Q: What does r2SCAN+rVV10 give for the ligand transfer F* + NbCl5 → Cl* + NbFCl4, which hands Cl to a top Ga atom (originally bonded to 5 F) on GaF₃(01-12) slab at its fivefold-coordinated site (2.01 nm² cell) (remark: the ligand ends on another atom)?
A: The Cl–Ga interatomic distance in the final state for the intended bonding pair is 3.87 Å.